MACE-MPA-0 (machine-learned potential) run on NbHf6C7 in R-3m, No. 166, neutral O_i defect, relative to the pure elements, supercell of 42 atoms finished: defect formation energy = 0.42 eV
PET-OMat-S (machine-learned potential) run on InCuAg4 in P3m1, No. 156, neutral V_In defect, relative to the pure elements, supercell of 24 atoms finished: defect formation energy = -0.43 eV
SCAN run on Ag2ZnMgCs2S4 in C222, No. 21 (remark: doubtful: it includes the strain energy of another functional's geometry) finished: E_f = -1.08 eV per atom
r2SCAN+SOC run on (11-20) Pd2La2SiAs surface in P-6m2, No. 187, 4.3-Å-thick slab (remark: doubtful: it includes the strain energy of another functional's geometry) finished: surface energy = 1.24 J m-2
DFT-HSE06 run on Ca8As4BrClI2 in P2/m finished: average distance d_avg from Br to the 6 nearest atoms = 3.222 Å, average distance d_avg from Cl to the 6 nearest atoms = 3.194 Å
DFT-r2SCAN run on Ba2SrTi3O9 in Cmm2, neutral O vacancy (site 2 of 4), 30-atom cell (remark: doubtful: the moment doesn't fit the electron count, so bands are partly filled on this k-mesh) finished: total magnetization of the cell = 1.654 μ_B, max. atomic spin moment ms = 0.198 μ_B
DFT-r2SCAN run on Al11ZnTi4 in P4mm, No. 99, vanadium dopant on a Ti site (site 1 of 4), with 25% vanadium finished: DOS near EF (about ±0.4 eV) = 0.354 states/eV per atom
DFT-r2SCAN run on PtTa in Pmma, No. 51 finished: lattice parameter a = 4.642 Å, b lattice parameter = 2.787 Å, cell length c = 5.003 Å, density = 19.29 g cm⁻³, average nearest-neighbor distance ⟨dNN⟩ = 2.787 Å, average distance d_avg from Ta to the 12 nearest atoms = 2.843 Å